formula & space group & system & method & mean distance to the nearest neighbour [Å] & distance between the film's outermost nuclei [Å] & shortest distance between two atoms [Å] \\
\hline
tetragonal Rb2HgO2(110) surface & I4/mmm & 8.7 Å thick layer & HSE & 2.280 & 5.878 & 1.960 \\
orthorhombic Ba2Au2Sn(100) surface & Immm & 9.5 Å thick layer & r²SCAN & 2.996 & 7.525 & 2.697 \\
tetragonal Rh4Ni5(100) surface & I4/mmm & 7.7 Å thick layer & r²SCAN & 2.468 & 6.409 & 2.361 \\
CaCuO2 & Cmmm & (110) surface, 18.9 Å film & r²SCAN & 1.983 & 18.01 & 1.753 \\